Calculated properties

r²SCAN run on monoclinic AgPbO₂ [C2/m] finished: ρ = 8.07 g/cm^3, signed distance to the hull of all other phases (positive above) = 63 meV per atom, atomization energy per atom = 3.56 eV/atom
r2SCAN+rVV10 run on tetragonal KAuF₂ [I4/mcm] finished: ρ = 6.53 g/cm^3, signed distance to the hull of all other phases (positive above) = 178 meV per atom, atomization energy per atom = 3.43 eV/atom
r²SCAN run on cubic CaPdBi [F4̄3m] finished: ρ = 7.67 g/cm^3, signed distance to the hull of all other phases (positive above) = 41 meV per atom, atomization energy per atom = 3.60 eV/atom, electronic density of states at the Fermi level N(EF) = 0.72 per eV per atom
GGA-PBE run on Li8OF3 [R-3m] finished: ρ = 1.40 g/cm^3, signed distance to the hull of all other phases (positive above) = 81 meV per atom, atomization energy per atom = 3.48 eV/atom, electronic density of states at the Fermi level N(EF) = 0.13 per eV per atom
r²SCAN run on hexagonal Li₂CuAl₃ [P6₃/mmc] finished: ρ = 2.71 g/cm^3, signed distance to the hull of all other phases (positive above) = 66 meV per atom, atomization energy per atom = 3.13 eV/atom, electronic density of states at the Fermi level N(EF) = 0.27 per eV per atom
r2SCAN+rVV10 run on orthorhombic SrCaTi₂O₆ [Pbcm] finished: ρ = 4.61 g/cm^3, signed distance to the hull of all other phases (positive above) = 13 meV per atom, atomization energy per atom = 6.62 eV/atom
r²SCAN run on tetragonal SrRh₂B₂ [I4/mmm] finished: ρ = 6.53 g/cm^3, signed distance to the hull of all other phases (positive above) = 32 meV per atom, atomization energy per atom = 5.63 eV/atom, electronic density of states at the Fermi level N(EF) = 0.13 per eV per atom
r²SCAN run on orthorhombic Lu₄Pt₃Si [Pmn2₁] finished: ρ = 13.11 g/cm^3, signed distance to the hull of all other phases (positive above) = 23 meV per atom, atomization energy per atom = 6.10 eV/atom, electronic density of states at the Fermi level N(EF) = 0.43 per eV per atom
r2SCAN+rVV10 run on Cu2ZnSnS4 [Pmn21] finished: ρ = 4.66 g/cm^3, signed distance to the hull of all other phases (positive above) = 12 meV per atom, atomization energy per atom = 3.78 eV/atom; vs expt.: Cu2ZnSnS4 (tetragonal, I-4): density 4.49 g/cm³ (directly measured density)
r2SCAN+rVV10 run on rhombohedral AsPSe₃ [R3m] finished: ρ = 5.17 g/cm^3, signed distance to the hull of all other phases (positive above) = 99 meV per atom, atomization energy per atom = 2.95 eV/atom
r²SCAN run on tetragonal Mg₃Rh₅B₂ [P4/mbm] finished: ρ = 7.78 g/cm^3, signed distance to the hull of all other phases (positive above) = -35 meV per atom, atomization energy per atom = 5.07 eV/atom, electronic density of states at the Fermi level N(EF) = 0.29 per eV per atom
r²SCAN run on rhombohedral Rb₂LiAlF₆ [R3̄m] finished: ρ = 3.93 g/cm^3, signed distance to the hull of all other phases (positive above) = -23 meV per atom, atomization energy per atom = 4.66 eV/atom
r²SCAN run on monoclinic Ga₂SiO₅ [P2₁/m] finished: ρ = 4.88 g/cm^3, atomization energy per atom = 5.48 eV/atom
r²SCAN run on rhombohedral lutetium oxyfluoride [R3̄m] finished: ρ = 9.30 g/cm^3, signed distance to the hull of all other phases (positive above) = 14 meV per atom, atomization energy per atom = 6.77 eV/atom
r2SCAN+rVV10 run on tetragonal KBrCl₄ [I4/mcm] finished: ρ = 2.50 g/cm^3, signed distance to the hull of all other phases (positive above) = 61 meV per atom, atomization energy per atom = 2.12 eV/atom
r2SCAN+rVV10 run on monoclinic LuI₂Br [C2] finished: ρ = 5.47 g/cm^3, signed distance to the hull of all other phases (positive above) = 8 meV per atom, atomization energy per atom = 3.95 eV/atom
r2SCAN+rVV10 run on AsSI [P21/c] finished: ρ = 4.44 g/cm^3, signed distance to the hull of all other phases (positive above) = -17 meV per atom, atomization energy per atom = 2.73 eV/atom
r²SCAN run on Na3Pd4As4 [Pmmm] finished: ρ = 6.08 g/cm^3, signed distance to the hull of all other phases (positive above) = 65 meV per atom, atomization energy per atom = 3.29 eV/atom, electronic density of states at the Fermi level N(EF) = 0.61 per eV per atom
r²SCAN run on tetragonal Ni₂Be₂Al [I4/mmm] finished: ρ = 5.18 g/cm^3, signed distance to the hull of all other phases (positive above) = 267 meV per atom, atomization energy per atom = 4.31 eV/atom, electronic density of states at the Fermi level N(EF) = 0.27 per eV per atom
r2SCAN+rVV10 run on hexagonal Pt₂SeS₃ [P6₃mc] finished: ρ = 7.81 g/cm^3, atomization energy per atom = 4.47 eV/atom
r²SCAN run on hexagonal Pt₂ZrAl [P6₃/mmc] finished: ρ = 12.30 g/cm^3, signed distance to the hull of all other phases (positive above) = -53 meV per atom, atomization energy per atom = 6.40 eV/atom, electronic density of states at the Fermi level N(EF) = 0.57 per eV per atom
r²SCAN run on orthorhombic Na₄AuPb [Fmmm] finished: ρ = 5.26 g/cm^3, signed distance to the hull of all other phases (positive above) = 6 meV per atom, atomization energy per atom = 2.03 eV/atom, electronic density of states at the Fermi level N(EF) = 0.37 per eV per atom
r²SCAN run on calcite-type gallium borate [R3̄c] finished: ρ = 4.98 g/cm^3, signed distance to the hull of all other phases (positive above) = -28 meV per atom, atomization energy per atom = 5.85 eV/atom
r2SCAN+rVV10 run on orthorhombic magnesium hydroxyfluoride [Pnma] finished: ρ = 2.83 g/cm^3, signed distance to the hull of all other phases (positive above) = -5 meV per atom, atomization energy per atom = 4.63 eV/atom; vs expt.: Mg(OH)F (phase not stated): density 2.743 g/cm³ (X-ray density, X-ray cell volume)